Formula & Symmetry & Case & Method & Remark & Result \\
\hline
Mo2C & Pnnm, No. 58 & - & r²SCAN & - & percentage lattice strain Δa/a at 1% volume dilatation 0.31; Δb/b (%) per 1% ΔV/V 0.34; percent change in lattice parameter c per 1% change in volume 0.35 \\
SnAl2O4 & Ama2, No. 40 & at 300 K & r²SCAN & - & κ_L along a in a single 100 nm grain 3.2 W/mK; lattice thermal conductivity along the b axis within a single 100 nm grain 4.1 W/mK; single-grain lattice thermal conductivity κ_l (c axis, 100 nm grain) 3.7 W/mK \\
C12H8O14Sr2 & P-1 & electrons & r2SCAN + spin-orbit coupling & The electrons are so heavy that they may hop rather than move in bands, which the calculation assumes & Seebeck coefficient at 300 K and a carrier concentration of 1e+18 cm⁻³ -717 uV/K; Seebeck coefficient at 300 K and a carrier concentration of 1e+19 cm⁻³ -518 uV/K; Seebeck coefficient at 300 K and a carrier concentration of 1e+20 cm⁻³ -319 uV/K; Seebeck coefficient at 300 K and a carrier concentration of 1e+21 cm⁻³ -111 uV/K \\
TiZnSiO5 & Cc, No. 9 & - & r²SCAN & signs depend on the cell's orientation & piezoelectric matrix element e11 (stress-charge form) -1.05 C m⁻²; piezoelectric matrix element e12 (stress-charge form) -0.33 C m⁻²; piezoelectric matrix element e13 (stress-charge form) 0.62 C m⁻²; piezoelectric matrix element e15 (stress-charge form) -1.11 C m⁻²; piezoelectric matrix element e24 (stress-charge form) -0.03 C m⁻²; piezoelectric matrix element e26 (stress-charge form) -0.08 C m⁻² \\
CdK2P2O7 & C2/c, No. 15 & hole carriers & HSE06 + spin-orbit coupling & - & Seebeck coefficient at 600 K and a carrier concentration of 1e+18 cm⁻³ 744 uV/K; Seebeck coefficient at 600 K and a carrier concentration of 1e+19 cm⁻³ 546 uV/K; Seebeck coefficient at 600 K and a carrier concentration of 1e+20 cm⁻³ 351 uV/K; Seebeck coefficient at 600 K and a carrier concentration of 1e+21 cm⁻³ 173 uV/K \\
InTeBr & P2_1/c, No. 14 & hole carriers & r2SCAN + spin-orbit coupling & - & Seebeck coefficient at 300 K and a carrier concentration of 1e+18 cm⁻³ 462 uV/K; Seebeck coefficient at 300 K and a carrier concentration of 1e+19 cm⁻³ 269 uV/K; Seebeck coefficient at 300 K and a carrier concentration of 1e+20 cm⁻³ 111 uV/K; Seebeck coefficient at 300 K and a carrier concentration of 1e+21 cm⁻³ 35 uV/K \\
Nb3Ba4O10 & I4/mmm, No. 139 & - & r²SCAN & - & resistivity at 300 K with current parallel to a 14 μΩ cm; ρ (I ∥ c) at 300 K 110 μΩ cm \\
MnAlO3 & P-1 & - & r2SCAN+U & - & mass-specific isochoric heat capacity at 298 K 0.668 J/g·K \\
AlSrGeF & P4/nmm, No. 129 & hole carriers & HSE06 + spin-orbit coupling & - & highest power factor normalised by the relaxation time at 300 K 21 ×10¹⁰ W/(m K² s); highest power factor normalised by the relaxation time at 600 K 36 ×10¹⁰ W/(m K² s); highest power factor normalised by the relaxation time at 900 K 54 ×10¹⁰ W/(m K² s) \\
ThPtGa & P-62m & - & PBEsol + spin-orbit coupling & - & energy below which phonons contribute half of the electrical resistivity at 77 K 10 meV \\
ZrRu2Si & Fm-3m, No. 225 & - & HSE06 + spin-orbit coupling & - & intrinsic Seebeck coefficient at 600 K with DOS scattering 713 uV/K; intrinsic Seebeck coefficient at 900 K with DOS scattering 472 uV/K \\
WZnO4 & C2/c, No. 15 & hole carriers & HSE06 + spin-orbit coupling & - & Seebeck coefficient at 900 K and a carrier concentration of 1e+18 cm⁻³ 785 uV/K; Seebeck coefficient at 900 K and a carrier concentration of 1e+19 cm⁻³ 587 uV/K; Seebeck coefficient at 900 K and a carrier concentration of 1e+20 cm⁻³ 389 uV/K; Seebeck coefficient at 900 K and a carrier concentration of 1e+21 cm⁻³ 201 uV/K \\